{"compound": "trigonal GaIn3Se3S", "space_group": "P3m1, #156", "method": "PBE+D3(BJ)", "volume [Å³ per atom]": 27.4}
{"compound": "cubic Fe2KS6", "space_group": "Fd-3m, #227", "system": "on the lattice of KOs2S6", "method": "PW91", "magnetic moment [μB per atom]": 0.51}